Calculated properties

* Tl-1212 TlSr2CaCu2O7(101) surface: DFT (r2SCAN) surface energy 1.09 J/m2